Q: What does r²SCAN give for AlAcIO₆ [P312, #149]?
A: The magnetisation is 0.089 T and the spin polarisation at Fermi level is 55 %.

Q: What does r²SCAN give for Zn₂Pd₈Rh [C2/m, #12]?
A: The site moments (Rh) is 0.55 μB.

Q: What does r²SCAN give for ordered PdSn₀.₅Ge₀.₅ [P2₁/m, #11]?
A: The mean Bader basin volume (Pd) is 18.2 Å³, the mean Bader basin volume (Sn) is 19.2 Å³ and the mean Bader basin volume (Ge) is 15.8 Å³.

Q: What does r²SCAN give for AlAu₂Hf₂ [Cmmm, #65]?
A: The unscreened plasma energy of free electrons is 4.36 eV, the least unscreened plasma energy over polarisations is 3.23 eV, the lowest plasmon is 14.27 eV, the plasmonic quality −ε1/ε2 at 633 nm is 0.04, the sunlight absorbed by an opaque piece is 41 % and the daylight through a 10 nm film is 27 %.

Task: estimate the r²SCAN result for CrTaB [Pnma, #62].
Answer: elastic constant (C11) 539 GPa, elastic constant (C12) 225 GPa, elastic constant (C13) 126 GPa, elastic constant (C22) 474 GPa, elastic constant (C23) 173 GPa and elastic constant (C33) 564 GPa

Q: What does r²SCAN give for Ni₇Sc₃P₄ [C2/m, #12]?
A: The resistivity times mean free path along worst axis is 43.0 ×10⁻¹⁶ Ω m².

Task: estimate the r²SCAN result for Pb₃ZnCa₅ [P6₃/mcm, #193].
Answer: volume 29.7 Å³ per atom

Task: estimate the r²SCAN result for PdRhTi₄ [P4/mmm, #123].
Answer: elastic constant (C11) 258 GPa, elastic constant (C12) 111 GPa, elastic constant (C13) 132 GPa, elastic constant (C33) 195 GPa, elastic constant (C44) 93.2 GPa and elastic constant (C66) 74.6 GPa

Q: What does r2SCAN+rVV10 give for C₃₀H₂₂Cl₂CuN₂O₁₂ [P-1, #2]?
A: The magnetisation is 0.017 T.

Task: estimate the r²SCAN result for InRu₆Nb₅ [P2/m, #10].
Answer: reflectance (450 nm) 60 %, reflectance (550 nm) 59 %, reflectance (633 nm) 57 % and reflectance (650 nm) 57 %

Q: What does r²SCAN give for NbAl [P4/mmm]?
A: The absorption of a small sphere in water (400 to 700 nm) is 16 μm²/μm³ and the absorption of a small sphere in water (700 to 1350 nm) is 5.1 μm²/μm³.

Task: estimate the r2SCAN+rVV10 result for TmDy₃Li₄Te₈ [R-3m, #166].
Answer: distance to the next valence band 0.00 eV